Al2CrHf3C2 [P3m1], B dopant on a C site (B_C) (next to 3 Cr and 3 Hf), substituted fraction x = 1/8; DFT (r2SCAN); electronic density of states near the Fermi level (within about 0.4 eV): 0.373 states/eV per atom; spin polarization near the Fermi level: 14.83 %; total magnetization of the cell: 6.978 μB; largest local magnetic moment (spin contribution): 2.109 μB
Na2RuF6 [P-31m]; DFT (r2SCAN); lattice parameter a: 5.410 Å; unit-cell parameter c: 4.641 Å
Ir2Sc3Mg, (110) slab, approximately 9 Å thick, indexed in the ordered unit cell, with Pt on the outermost Ir sites; DFT (r2SCAN); work function φ: 3.69 eV
AlAu5Pd6 [Immm]; hybrid DFT (HSE06); electronic density of states near the Fermi level (within about 0.4 eV): 0.223 states/eV per atom